Formula, Space group, Theory, Result
KScSn₂Br₈, "P2/m, monoclinic", r2SCAN+rVV10, average atomic basin volume of potassium from Bader analysis 20.7 Å³; average atomic basin volume of scandium from Bader analysis 10.5 Å³; average atomic basin volume of tin from Bader analysis 24.2 Å³; average atomic basin volume of bromine from Bader analysis 39.5 Å³
Y₆Au₂S, "P2₁/c, monoclinic", r2SCAN meta-GGA, average atomic basin volume of yttrium from Bader analysis 22.2 Å³; average atomic basin volume of gold from Bader analysis 42.7 Å³; average atomic basin volume of sulfur from Bader analysis 26.5 Å³
ZrF₄, "P2₁/c, monoclinic", r2SCAN meta-GGA, average atomic basin volume of zirconium from Bader analysis 9.3 Å³; average atomic basin volume of fluorine from Bader analysis 12.7 Å³
La₂Pt₃Ga₄Sn, "P4̄m2, tetragonal", r2SCAN meta-GGA, average atomic basin volume of lanthanum from Bader analysis 21.8 Å³; average atomic basin volume of platinum from Bader analysis 25.5 Å³; average atomic basin volume of gallium from Bader analysis 15.2 Å³; average atomic basin volume of tin from Bader analysis 22.6 Å³